Simulation summary

| crystal | space group | theory | remark | result |
|---|---|---|---|---|
| Pb5SeTe4 | R3m | r2SCAN | - | hole mass (harmonic mean over directions) 0.556 m_e |
| Ga₂BNP₂ | Cm, monoclinic | vdW-DF2 | - | hole mass (harmonic mean over directions) 0.221 m_e |
| AlB₃SbAs₃ | Pm, monoclinic | AM05 | - | hole mass (harmonic mean over directions) 0.279 m_e |
| Ca₄N₂HCl | R3̄m, rhombohedral | r2SCAN | doubtful | hole mass (harmonic mean over directions) 2.951 m_e |
| ScYS3 | R3c | TASK | - | hole mass (harmonic mean over directions) 0.636 m_e |
| In₂Ag₂SeS₃ | C2, monoclinic | r2SCAN | - | hole mass (harmonic mean over directions) 0.309 m_e; highest zone-centre vibration of the computed cell 317.6 cm⁻¹; energy of mixing from AgInSe2 and AgInS2 in the I-42d structure 1.739 meV/atom |
| Al₅P₃Sb₂ | R3m, rhombohedral | r2SCAN | - | hole mass (harmonic mean over directions) 0.300 m_e |
| AlCa₂SbO₆ | C2/m, monoclinic | r2SCAN | doubtful | hole mass (harmonic mean over directions) 1.591 m_e |
| CdAg₂GeS₃Se | Cm, monoclinic | PBEsol | doubtful: the gap is so narrow that the bands may be inverted | hole mass (harmonic mean over directions) 0.163 m_e |
| AgYSe₂ | P3m1, trigonal | SCAN+rVV10 | - | hole mass (harmonic mean over directions) 0.502 m_e |
| RbSrAs | P4/nmm | r2SCAN | - | hole mass (harmonic mean over directions) 0.962 m_e |
| Ba2Sn3PbO6 | P1 | BEEF-vdW | - | hole mass (harmonic mean over directions) 1.058 m_e; energy of mixing from BaSn2O3 and BaPb2O3 in the C2/c structure -5.116 meV/atom |